{"formula": "clausthalite (PbSe)", "xc": "r2SCAN + SOC", "remark": "The undoped crystal's own electrons and holes change the coefficient by 10 μV/K or more up to 10¹⁸ per cm³ at 300 K, up to 10¹⁹ at 600 K and up to 10²⁰ at 900 K, and the second set's often at heavier doping and lower temperature too. Those values hang on the gap, and on giving electrons and holes the same relaxation time. r2SCAN usually makes a gap too narrow. HSE06 gives these bands a gap of 0.14 eV", "undoped Seebeck coefficient (300 K) [μV/K]": -6, "undoped Seebeck coefficient (600 K) [μV/K]": -7, "undoped Seebeck coefficient (900 K) [μV/K]": -1}
{"formula": "BaZrGe3O9", "sg": "P-6c2", "xc": "DFT (r2SCAN)", "highest polar longitudinal frequency [cm-1]": 915}
{"formula": "BiSeI", "sg": "Pnma, #62", "xc": "r2SCAN+rVV10", "isochoric specific heat at 298 K [J/(g K)]": 0.176}
{"formula": "BaMgAs2", "sg": "Fmm2", "case": "electrons", "xc": "r2SCAN + SOC", "remark": "The undoped crystal's own electrons and holes change the coefficient by 10 μV/K or more up to 10¹⁹ per cm³ at 300 K, up to 10¹⁹ at 600 K and up to 10²⁰ at 900 K, and the second set's often at heavier doping and lower temperature too. Those values hang on the gap, and on giving electrons and holes the same relaxation time. r2SCAN usually makes a gap too narrow. HSE06 gives these bands a gap of 0.12 eV", "highest power factor over relaxation time (300 K) [×10¹⁰ W/(m K² s)]": 11, "highest power factor over relaxation time (600 K) [×10¹⁰ W/(m K² s)]": 22, "highest power factor over relaxation time (900 K) [×10¹⁰ W/(m K² s)]": 40}